Computed values

Compound, System, Method, Remark, Result
3C-SiC, "boron in an interstitial position, charge +3, no free-carrier scattering, 1e20 defects/cm³", PBEsol (partly with r²SCAN force constants) + T-matrix and Boltzmann transport, the same calculation in r2SCAN missed its lab check on dopants that give free carriers; the defect's scattering is probably a little low, average rate of phonon scattering by defects at 2 THz from bond-stiffness changes alone 0.018 ns⁻¹; average rate of phonon scattering by defects at 3 THz from bond-stiffness changes alone 0.12 ns⁻¹; average rate of phonon scattering by defects at 4 THz from bond-stiffness changes alone 0.55 ns⁻¹; average rate of phonon scattering by defects at 6 THz from bond-stiffness changes alone 6.3 ns⁻¹; average rate of phonon scattering by defects at 8 THz from bond-stiffness changes alone 53 ns⁻¹; average rate of phonon scattering by defects at 12 THz from bond-stiffness changes alone 130 ns⁻¹
cubic diamond (C), "beryllium at a substitutional site, charge -2, no free-carrier scattering, 1e20 defects/cm³", HSE06 (partly with r²SCAN force constants) + T-matrix and Boltzmann transport, "the same calculation in r2SCAN missed its lab check on dopants that give free carriers; from a small supercell, whose images affect the defect strongly", average rate of phonon scattering by defects at 4 THz from bond-stiffness changes alone 0.055 ns⁻¹; average rate of phonon scattering by defects at 6 THz from bond-stiffness changes alone 0.28 ns⁻¹; average rate of phonon scattering by defects at 8 THz from bond-stiffness changes alone 0.95 ns⁻¹; average rate of phonon scattering by defects at 12 THz from bond-stiffness changes alone 6.7 ns⁻¹; average rate of phonon scattering by defects at 16 THz from bond-stiffness changes alone 63 ns⁻¹; average rate of phonon scattering by defects at 24 THz from bond-stiffness changes alone 75 ns⁻¹
AlN, "gold substitutional on aluminum, charge -2, no free-carrier scattering, 1e20 defects/cm³", PBEsol (partly with r²SCAN force constants) + T-matrix and Boltzmann transport, "the same calculation in r2SCAN missed its lab check on dopants that give free carriers; the defect's scattering is probably a little low; from a small supercell, whose images affect the defect strongly; rough, as an atom is too loosely held to be harmonic", average rate of phonon scattering by defects at 2 THz from bond-stiffness changes alone 2.2 ns⁻¹; average rate of phonon scattering by defects at 3 THz from bond-stiffness changes alone 15 ns⁻¹; average rate of phonon scattering by defects at 4 THz from bond-stiffness changes alone 24 ns⁻¹; average rate of phonon scattering by defects at 6 THz from bond-stiffness changes alone 110 ns⁻¹; average rate of phonon scattering by defects at 8 THz from bond-stiffness changes alone 150 ns⁻¹; average rate of phonon scattering by defects at 12 THz from bond-stiffness changes alone 150 ns⁻¹